Within DFT-PBE, WTaS3Se [P3m1] is found to have a density of states within about 0.2 eV of the Fermi level of 0.406 states/eV per atom. BeC2In2Si [P-6m2] (lattice parameters set to BeAg2SiC2 values) was studied in rev-vdW-DF2, where its density of states within about 0.2 eV of the Fermi level equals 0.276 states/eV per atom. Within AM05, AsGa3InP3 [P3m1] is found to have a volume of 22.4 Å³/atom. Within DFT-PBE, Ba2O6RuTa [P4/mmm] (+2% (001) biaxial strain) is found to have a volume of 14.1 Å³/atom. Within DFT (LDA), CoNi4Si10 [R-3m] (uniaxial strain ∥ [0001]: -1.5%) is found to have a volume of 12.6 Å³/atom. Within DFT-PBEsol, Pb2SeTe [R-3m] (-1% biaxial strain in the (0001) plane) is found to have a lowest optical phonon at the zone centre (negative if imaginary) of 48.37 cm⁻¹. RbPbI2Br [Pmmm] was studied in DFT-PBEsol, where its hole mass (harmonic mean over directions) equals 0.384 m_e. Within PET-MAD-S 1.6 (machine-learned potential), As3Ga2In4Sb3 [Amm2] (at a pressure of 4.5 GPa) is found to have a volume of 23.0 Å³/atom. Within PBE0@PBE, GeN2Sn [Ima2] (-1.5% (001) biaxial strain) is found to have a theoretical smallest direct gap of 2.696 eV. SBN50 [P2/m] was studied in RPBE, where its hole mass (harmonic mean over directions) equals 1.226 m_e. Within DFT-PBE, CdHgSSe [P3m1] is found to have a lowest optical phonon at the zone centre (negative if imaginary) of 29.17 cm⁻¹. ReS2Se2W [P-6m2] (+1.5% (0001) biaxial strain) was studied in r2SCAN+D3(BJ), where its density of states within about 0.2 eV of the Fermi level equals 0.562 states/eV per atom, its energy relative to the unstrained cell equals 4.408 meV/atom and its mean in-plane stress, positive in tension equals 2.200 GPa. AlAs2Ga2P [I-4m2] was studied in DFT-PBE, where its lattice constant a equals 4.005 Å, its lattice constant c equals 16.99 Å, its density equals 4.233 g/cm³ and its mean distance to the nearest neighbour equals 2.440 Å. CdTe2Zn [R3m] (-3% (0001) biaxial strain) was studied in bond-order (force field), where its volume equals 29.5 Å³/atom. Within DFT-PBE, Ba2BiO6Ta [P4/mmm] (at a pressure of 16 GPa) is found to have a volume of 14.6 Å³/atom. SnSi2O6 [C222] (+3% uniaxial strain along [010]) was studied in rigid-ion Morse (force field), where its energy relative to the unstrained cell equals 3.319 meV/atom and its uniaxial stress, positive in tension equals 2.245 GPa.